First-principles data

We ran r²SCAN+rVV10 on a free-standing (011) film of 8 cation layers cut from polar orthorhombic (Pca21) HfO2 (polar axis c, with 1 × (O replaced by 2 F) on each face per 37 Å² cell) (remark: not checked against measurements; includes the effect of the field from its faces' net charge; the bare film is only metastable; it may have no barrier to the lower form; only metastable) and found that its energy change from the bare film (per O replaced by 2 F, taking up HF and giving off H2O, negative if favorable) is -3.103 eV.
We ran ωB97M-V/SMD//B3LYP-D4 on the first intermediate in the aqueous cleavage of the Si-Si bond of SiH2(SiH3)-SiH3 (a cluster model of silicon) by OH⁻ (6 further explicit waters, etchant at 1 mol/L, associative path; at this point: adduct) and found that its Si-Si Wiberg bond order (bond to the leaving group) is 0.75, its intrinsic atomic orbital charge on the central Si is 0.53 e, its intrinsic atomic orbital charge on the leaving Si is 0.14 e and its Si-O Wiberg bond order (new bond) is 0.39.
When a Zn atom (bonded to 4 O; 3.13 Å from the defect) at an O vacancy holding one H (charge -1; as H on metal; the missing O was bonded to 1 In and 3 Zn; nearest metals In at 1.6 Å, Zn at 2.0 Å, Zn at 2.0 Å, Zn at 2.2 Å and Zn at 3.1 Å) in amorphous In-Ga-Zn-O (In:Ga:Zn = 2:1:3) is calculated with HSE06 on r²SCAN geometries (remark: such values missed their lab check; a learned potential made the glass; it may ionize in a larger cell; metals trap two of the electrons, and in HSE06 such forms are almost never as stable as charge +1), the quadrupole coupling C_Q of ⁶⁷Zn is 18.1 MHz.
We ran rev-vdW-DF2 on the band of the C-O stretch of CO bonded to W (the higher in wavenumber of 2 such; one mode per cell) at the reacting site after the step W(CO)5* → W(CO)4* + CO* (earlier: W(CO)6 dissociates at its bond to CO) on pristine Ru(0001) (1.0 nm² surface cell) (remark: such values missed their lab check in r2SCAN+rVV10; the product may have lower forms) and found that its harmonic wavenumber is 2040 cm-1.
We ran r²SCAN on r²SCAN+rVV10 geometries on a C atom (bonded to H and 2 C, and to 2 W of the surface) of intact adsorbed benzaldehyde on bare W(110) surface (coverage 0.88 × 10¹⁴ cm⁻²) and found that its Bader charge of C (ground state) is -0.32 e, its Bader charge of C (with the core hole, counting its charge) is -1.22 e and its adsorbate's gain of Bader electrons with the core hole (which overstates the charge transfer) is 0.81.
When Zn on Ga's site with added H near the interface of Si3N4 on the polar faces of GaN (Si₃N₄/GaN interface 1, gallium-polar (0001) orientation of the GaN, 3.5 Å into the GaN) is calculated with hybrid DFT (HSE06) (remark: one site in one model; its depth differs with its charge; not checked against measurements), the binding energy (positive if bound) relative to a free H atom (charge 0 before and after) is 4.76 eV, the binding energy (positive if bound) relative to a free H atom (Fermi level at the VBM of GaN) is 4.76 eV, the binding energy (positive if bound) relative to a free H atom (Fermi level at mid-gap of GaN) is 3.70 eV and the binding energy (positive if bound) relative to a free H atom (Fermi level at the CBM of GaN) is 2.09 eV.
We ran LAK on r²SCAN geometries on an O atom (bonded to 2 In and 1 Ga; 2.89 Å from the defect) at an O vacancy with one H 2.5 Å away (charge -1; as H on metal; the missing O was bonded to 2 In and 1 Ga; the metals nearest to the vacant site are In at 1.4 Å, Ga at 1.6 Å, In at 2.2 Å, In at 3.2 Å and In at 3.5 Å) in amorphous In-Ga-Zn-O (In:Ga:Zn = 10:1:1) (remark: such values missed their lab check; a learned potential made the glass; metals trap two of the electrons, and in HSE06 such forms are almost never as stable as charge +1) and found that its quadrupole coupling C_Q of ¹⁷O is 4.55 MHz.
When an In atom (bonded to 6 O at 2.10 to 2.52 Å) in amorphous In-Ga-Zn-O (In:Ga:Zn = 1:3:2) (quenched, defect-free, sample ID 8) is calculated with HSE06 on r²SCAN geometries (remark: such values missed their lab check, which had only other elements; a learned potential made the glass), the quadrupole coupling C_Q of ¹¹⁵In is -318 MHz.
We ran PBE0-D3(BJ)/SMD//B3LYP-D4 on the attack of aqueous HF on Si(SiH₃)₃–H (molecular model of Si) with Si–H bond rupture (with 2 extra explicit water molecules and 1 M etchant, via an associative route) (remark: this method missed its lab check) and found that its Gibbs energy barrier at 25 °C (largest rise from the reactants or any minimum reached first) is 125.5 kJ/mol and its log10 of the Eyring rate per bond in s⁻¹ (25 °C, 1 mol/L of etchant) is -9.2.
We ran G0W0@ωB97X-D3(BJ)//ωB97X-D3(BJ) on gaseous AlH3(thf) (name: trihydrido(tetrahydrofuran)aluminium) and found that its binding energy of occupied level 1 (counted from the highest, with levels of like energy grouped) is 10.1 eV.
When a C atom (bonded to 2 C and O) of intact adsorbed hexafluoroacetylacetone (enol) on adsorbate-free β-Ga₂O₃(010) (coverage 0.73 × 10¹⁴ cm⁻²) is calculated with r²SCAN+rVV10 (remark: the surface is metastable, as it has a lower form; at best metastable, as a reacted form is lower; a bond of the surface opens), the shortest bond length C-C is 1.33 Å, the longest bond length C-C is 1.50 Å, the bond length C-O is 1.37 Å and the height above the adsorbate-free surface's top heavy atom is 2.2 Å.
When a bismuth-on-zirconium substitution in monoclinic zirconium(IV) oxide (total spin moment of 1 μB in the 0 charge state and 0 μB in the -1 charge state) is calculated with HISS (remark: one charge is never the lowest (negative U); the host also self-traps holes; such values missed their lab check), the emission width at 0 K (hole capture at charge -1) is 0.56 eV.
When an extra F atom in amorphous Ta4N (in one cell, at the most stable site, with nearby atoms Ta 2.06, Ta 2.16, Ta 2.19 Å away, without zero-point energy) is calculated with DFT (r2SCAN) (remark: not checked against measurements; a most stable site has a host atom moved to another place, and a lower one may have been missed; a learned potential made the glass), the solution energy at the most stable site (per atom, from F2 gas) is -3.12 eV.
When a Zn atom (bonded to 5 O at 1.94 to 2.43 Å) in a-Ga-Zn-O (cation ratio Ga:Zn = 5:1) (quenched, defect-free, sample ID 5) is calculated with DFT (r2SCAN) (remark: such values missed their lab check; a learned potential made the glass), the quadrupole coupling C_Q of ⁶⁷Zn is 20.9 MHz and the field-gradient asymmetry η is 0.79.
We ran r²SCAN+rVV10 on rev-vdW-DF2 geometries on an ordered monolayer of the alcohol C10H5F17O (R-OH → RO* + H*, R = 1H,1H,2H,2H-perfluorodecyl, H* on a surface anion) on unpassivated (110) face of rutile-structured GeO₂ (remark: not checked against measurements; sensitive to the slab's thickness; a small difference, which magnifies errors; at one density or more, protons moved, so the layer isn't quite the equation's product) and found that its reaction energy per added molecule (on going from 2.80 to 3.74 per nm², negative if favourable) is -2.3 eV.
When the reaction intermediate for Al–As bond cleavage by OH⁻ in the AlAs cluster model Al(OH)₂(H₂O)-AsH₂ in aqueous solution (3 further explicit waters, etchant at 1 mol/L, hydrolysis; at this point: with the bond broken and no new group other than water on the metal) is calculated with ωB97M-V/SMD//B3LYP-D4, the Al-As Wiberg bond order (bond to the leaving group) is 0.03, the intrinsic atomic orbital charge on the central Al is 1.54 e and the intrinsic atomic orbital charge on the leaving As is -0.65 e.